Computed values

ordered Ga0.75Al0.25As(010) (Cm), 4.1 Å thick layer
functional: PBE
E_vac − E_VBM: 5.6 eV

Zr3Ag (P4/mmm), Cd substituting for Ag, -1% (001) epitaxial strain, dopant fraction 1/8
functional: PBEsol
unit cell dimension a: 4.301 Å
c-axis length: 4.416 Å
average bond length at the dopant site (12 nearest neighbors): 3.084 Å
atomic volume change ΔΩ/Ω0: 0.330 %

Ga5N2P2As (Cm), Si substituting for N (site 1 of 2), substitution level 1/6
functional: PBE
density of states within about 0.4 eV of the Fermi energy: 0.113 states/eV per atom

Ge3SSeTe (Cm), (010) surface, 4.0 Å film
functional: RPBE
electron affinity: 3.8 eV

δ-Pd2Al3, Zn substituting for Al (6-fold site), substitution level 1/18
functional: r2SCAN
density of states within about 0.4 eV of the Fermi energy: 0.236 states/eV per atom

clausthalite (lead selenide), (001)-oriented surface, 12.4 Å thick layer
functional: SCAN
electron affinity: 3.5 eV
lab value: PbSe (Fm-3m): electron affinity = 4.2 eV

CdZn2O3 (Imm2)
functional: HSE06@PBE
computed minimum direct energy gap: 1.729 eV

tellurium, film, in (0001) orientation,, ~14 Å thick, outermost Te replaced by Se
functional: PBEsol+D3(BJ)
density of states within about 0.2 eV of the Fermi energy: 0.388 states/eV per atom

VWN2 (Pmm2), Nb substituting for vanadium, substitution level 1/8
functional: r2SCAN
density of states within about 0.4 eV of the Fermi energy: 0.445 states/eV per atom

KInTe2 (I4/mcm), (101) surface, 5.7 Å film
functional: AM05
computed minimum direct energy gap: 1.948 eV

Zn4Se2TeS (I-42m)
functional: PBEsol
E_form: -0.6 eV/atom

GaAlP2 (P3m1), (11-20) surface, 3.9 Å film
functional: PW91
remark: doubtful: it includes the strain energy of another functional's geometry
γ_surf: 0.7 J m-2

Mo3CrN4 (P-3m1), (10-10) surface, 9.8 Å film
functional: LDA
remark: doubtful
vacuum work function: 5.3 eV

PdRu (C2/m)
functional: PBEsol
avg. distance from Ru to its 12 NNs: 2.695 Å
avg. distance from Pd to its 12 NNs: 2.708 Å

calcium cyanamide(11-20) (R-3m), 3.7 Å thick layer
functional: r2SCAN
E_vac − E_VBM: 5.6 eV

Sn3PtS6Se2 (P1), I substituting for Se (next to 1 Pt and 2 Sn), substitution level 1/4
functional: SevenNet-l3i5+D3(BJ) (machine-learned potential)
energy of substitution: -0.3 eV